compound, symmetry, case, method, remark, result
"GaN(0001), with OH on three in four of the top Ga atoms and H2O on the rest", -, "band of the O-H stretch of hydrogen-bonded OH bonded to Ga (one mode per cell), 1.0 nm² cell", rev-vdW-DF2, not checked against measurements; the slab has an unscreened polarization field, absolute IR intensity A per cell (E-field perpendicular to the surface) 4.3 km/mol
WSi₂, I4/mmm, "C11b structure, uniaxial [001] tension superimposed on a constant hydrostatic tensile stress of 2 GPa, other stress components relaxed, stress and strain relative to the hydrostatic state", RPBE, past the first instability in r2SCAN, Cauchy stress at 10% tensile strain 28.5 GPa; Cauchy stress at 12.5% tensile strain 30.8 GPa; Cauchy stress at 15% tensile strain 31.9 GPa; Cauchy stress at 17.5% tensile strain 32.3 GPa; Cauchy stress at 20% tensile strain 31.5 GPa; Cauchy stress at 22.5% tensile strain 30.4 GPa